DFT results

Sr3BaCs4Sb3AsO12 (P3, #143) by r2SCAN => atomic volume 22 Å³ per atom
MgAl4Ti5N10 (magnesium aluminum titanium nitride) (P3m1, #156) by r2SCAN => formation energy per atom -1.7 eV/atom
CuNi3O4 (C2/m) by r²SCAN+U+rVV10 => highest magnetic moment on any atom 1.65 μB, μ_0M 0.00 T, energy gain of the FM state over the most stable alternative spin configuration -108 meV per magnetic atom
ordered Mg0.2Zn0.8Se (P3m1, #156) by r²SCAN with the gap of HSE06, with independent particles => largest principal refractive index at 1310 nm 2.40
NiP2 (Pnnm) by r2SCAN => r2SCAN square-wire resistivity ρ (w = 8 nm, T = 300 K) 46.3 μΩ-cm
CaGe3Te4(10-11) surface (R3m, #160) by r²SCAN+rVV10 => γ_surf 0.4 J m-2
BaPb4O5 (barium lead oxide) (P4/n, #85) by HSEsol => high-frequency dielectric constant 4.93, frequency of the lowest-lying optic mode at the zone centre 36 cm-1, maximum zone-center phonon frequency with LO-TO splitting 514 cm-1
ordered Zr4B6Se0.5S0.5 (P-6m2, #187) by r2SCAN => ρ_ph(300 K) along the best-conducting direction (r2SCAN) 8.39 μΩ-cm, ρ_max/ρ_min over crystal directions in r2SCAN 1.96, r2SCAN electron-phonon resistivity at 77 K in the Ziman approximation 0.62 μΩ-cm, temperature coefficient of the phonon-limited resistivity at 300 K in r2SCAN 0.475 % per K, Drude relaxation time at 300 K (r2SCAN) 39.6 fs, unscreened plasma frequency ω_p from the r²SCAN functional 3.51 eV